{"compound": "Nb1 O12 Sc2 Sr4 Ta1", "space_group": "#139", "method": "GGA-PBEsol", "remark": "doubtful: the cell and its end members may not have kept one structure", "enthalpy of mixing ΔH_mix from the P4/mmm end members Sr2ScTaO6 and Sr2ScNbO6 [meV/atom]": 0.101}